Formula	System	Functional	Remark	Result
H/Ge(111) at a coverage of one H on every top-layer Ge atom	etch step (*Ge)GeHF2 + H2O(g) → *GeH + GeHF2(OH)(g) (H2O breaking the last Ge-Ge back bond), cell area 1.25 nm²	transition-state theory on HSE06-D3(BJ)//r2SCAN+rVV10 with a ωB97M-V cluster correction	r2SCAN+rVV10 missed its lab check on barriers	log10 of the rate of crossing the barrier in s⁻¹ (from the gas at 1 Torr, per free site, 25 °C) -25.3; log10 of the rate of crossing the barrier in s⁻¹ (from the gas at 1 Torr, per free site, 250 °C) -13.2; log10 of the rate of crossing the barrier in s⁻¹ (from the gas at 1 Torr, per free site, 600 °C) -6.6; log10 of the rate constant of crossing the barrier in s⁻¹ (from the adsorbed state, 25 °C) -20.1; log10 of the rate constant of crossing the barrier in s⁻¹ (from the adsorbed state, 250 °C) -6.4; log10 of the rate constant of crossing the barrier in s⁻¹ (from the adsorbed state, 600 °C) 0.9
amorphous SiO2 with 1.4 free OH per nm²	ligand transfer O* + GeF4 → O-GeF3* + F*, which hands F to a top Si atom (originally bonded to 4 O), 1.45 nm² supercell	transition-state theory on rev-vdW-DF2//r2SCAN+rVV10	not checked against measurements; a higher saddle may lie on the way; one patch of a glass that a learned potential made; the saddle covers only a later part of the step; the site is in a strained three-membered ring; the surface is metastable, as it has a lower form	log10 of the rate of crossing the barrier in s⁻¹ (from the gas at 1 Torr, per free site, 150 °C) -1.4; log10 of the rate of crossing the barrier in s⁻¹ (from the gas at 1 Torr, per free site, 250 °C) -1.0; log10 of the rate of crossing the barrier in s⁻¹ (from the gas at 1 Torr, per free site, 350 °C) -0.7; log10 of the rate constant of crossing the barrier in s⁻¹ (from the adsorbed state, 150 °C) 6.3; log10 of the rate constant of crossing the barrier in s⁻¹ (from the adsorbed state, 250 °C) 7.5; log10 of the rate constant of crossing the barrier in s⁻¹ (from the adsorbed state, 350 °C) 8.2
Si(100)-(2×1):Cl with one Cl on each dimer atom	etch step (*Si)2(*SiCl)SiCl + H(g) → (*Si)(*SiCl)SiHCl + *Si• (H• breaking the Si-Si back bond), 1.18 nm² supercell	transition-state theory on HSE06-D3(BJ)//r2SCAN+rVV10 with a CCSD(T) cluster correction	this method missed its lab check on barriers; semilocal DFT tends to lower or remove radicals' barriers; the saddle may be that of another motion	log10 of the rate of crossing the barrier in s⁻¹ (from the gas at 1 Torr, per free site, 25 °C) 4.8; log10 of the rate of crossing the barrier in s⁻¹ (from the gas at 1 Torr, per free site, 250 °C) 5.0; log10 of the rate of crossing the barrier in s⁻¹ (from the gas at 1 Torr, per free site, 600 °C) 5.2